Relaxed structures from a DFT study of C on O's site next to F on O's site in ZrO2 (P21/c); on the O site with 4 Zr at a mean 2.21 Å and the O site with 3 Zr at a mean 2.09 Å

They can include metastable forms, forms that only their symmetry keeps from distorting, and reference structures, such as a clean host or a free molecule. Many lattices were held, and may come from another functional. Learned potentials proposed many of the starting structures, and made any amorphous part.

A supercell with the defect (1 C, 1 F, 94 O and 48 Zr atoms, net moment 1 μB), relaxed in HSE06:
144
Lattice="-4.2917 -10.4497 -5.2508 4.2917 -10.4497 5.2508 -11.1685 5.2249 5.2802" pbc="T T T"
Zr -3.385 -10.225 -3.707
O -4.962 -9.105 -2.734
O -4.497 -6.572 -2.503
O -4.521 -11.803 -2.431
O -2.612 -14.78 -1.833
O -7.783 -9.553 -1.828
O -2.613 -9.556 -1.777
O -2.624 -4.276 -1.846
Zr -6.067 -10.66 -1.5
Zr -6.095 -5.489 -1.529
Zr -3.812 -13.292 -1.078
Zr -8.984 -8.068 -1.085
Zr -3.812 -8.056 -1.089
O -2.103 -17.397 -0.797
O -7.261 -12.152 -0.772
O -2.103 -12.173 -0.783
O -12.368 -6.968 -0.808
O -7.268 -6.962 -0.78
O -2.109 -6.919 -0.781
O -0.225 -19.597 -0.14
O -5.382 -14.412 -0.108
O -0.231 -14.401 -0.124
O -10.535 -9.187 -0.103
O -5.381 -9.18 -0.107
O -0.223 -9.174 -0.114
O -10.542 -3.956 -0.101
O -5.43 -3.98 -0.127
O -0.245 -3.955 -0.111
O -10.073 -6.494 0.146
O -4.932 -6.497 0.124
O -4.932 -11.719 0.16
O -3.077 -3.503 0.734
O -3.052 -13.965 0.809
O -8.201 -8.745 0.806
O -3.057 -8.714 0.82
O -13.35 -3.495 0.821
O -8.214 -3.509 0.81
Zr -1.331 -18.077 1.098
Zr -6.491 -12.835 1.121
Zr -1.347 -12.84 1.095
Zr -11.653 -7.614 1.119
Zr -6.493 -7.619 1.114
Zr -1.333 -7.614 1.106
Zr -11.646 -2.386 1.135
Zr -6.513 -2.389 1.124
Zr -1.342 -2.402 1.193
Zr -4.256 -15.462 1.536
Zr 0.911 -15.452 1.517
Zr -9.399 -10.229 1.545
Zr -4.245 -10.226 1.538
Zr 0.908 -10.234 1.532
Zr -9.407 -5.008 1.547
Zr -4.235 -5.005 1.528
Zr 0.921 -4.995 1.514
Zr -4.253 0.215 1.536
O -2.548 -16.59 1.836
O -2.537 -11.341 1.835
O -7.689 -6.122 1.843
O -2.526 -6.109 1.838
O -7.695 -0.899 1.844
O -2.562 -0.917 1.845
O -7.692 -11.353 1.862
O -12.823 -6.118 1.877
O -0.692 -14.357 2.504
O -5.813 -14.329 2.517
O -10.967 -9.109 2.523
O -5.813 -9.104 2.52
O -0.655 -9.12 2.508
O -10.964 -3.879 2.536
O -5.804 -3.882 2.506
O -0.643 -3.888 2.525
O -5.821 1.34 2.514
O -5.351 -6.567 2.743
O -5.356 -17.023 2.76
O -10.511 -11.805 2.771
O -5.36 -11.789 2.776
O -0.226 -11.823 2.751
O -10.499 -6.567 2.776
O -0.204 -6.576 2.753
O -10.521 -1.338 2.782
O -5.368 -1.34 2.762
O -8.623 -14.773 3.417
O -3.497 -14.796 3.431
O -3.485 -9.562 3.439
O 1.672 -9.576 3.426
O -8.631 -9.547 3.431
O -8.629 -4.321 3.434
O -3.463 -4.309 3.406
O -8.64 0.873 3.431
Zr -6.92 -15.895 3.742
Zr -6.921 -10.668 3.747
Zr -1.781 -10.673 3.735
Zr -1.764 -5.454 3.735
Zr -6.919 -5.44 3.727
Zr -6.939 -0.214 3.744
Zr -12.076 -10.675 3.753
Zr -12.075 -5.448 3.76
Zr -12.079 -0.203 3.763
Zr 0.337 -13.356 4.133
Zr -9.849 2.442 4.146
Zr -9.805 -13.283 4.182
Zr -4.684 -13.288 4.167
Zr -9.832 -8.059 4.168
Zr -4.676 -8.053 4.156
Zr 0.482 -8.071 4.156
Zr -9.834 -2.835 4.178
Zr -4.672 -2.824 4.157
F 2.013 -12.097 4.425
O -8.118 -12.151 4.493
O -2.967 -12.179 4.464
O -8.125 -6.927 4.478
O -2.963 -6.945 4.457
O -8.12 -1.724 4.483
O -6.243 -9.175 5.144
O -1.092 -9.191 5.136
O -6.234 -3.953 5.136
O -5.777 -6.489 5.344
O -10.94 -11.71 5.401
O -5.789 -11.718 5.401
O -0.648 -11.739 5.379
O -10.942 -6.492 5.406
O -0.634 -6.504 5.379
O -10.935 -1.267 5.405
O -5.788 -1.272 5.393
C -10.997 3.981 5.364
O -9.059 -8.746 6.049
O 1.24 -8.743 6.047
O -3.9 -3.505 6.038
O -3.918 -8.725 6.059
O -9.051 -3.532 6.073
O -9.068 1.726 6.058
Zr -7.344 -7.622 6.342
Zr -2.199 -7.623 6.361
Zr -7.35 -2.386 6.365
Zr -5.109 -10.222 6.804
Zr -5.079 -5.011 6.759
O -8.557 -11.338 7.122
O -8.57 -6.172 7.145
O -3.373 -6.106 7.072
O -8.545 -0.897 7.102
O -6.687 -9.097 7.775
O -6.663 -3.897 7.768
O -6.176 -6.561 7.913
Zr -7.7 -5.391 8.918
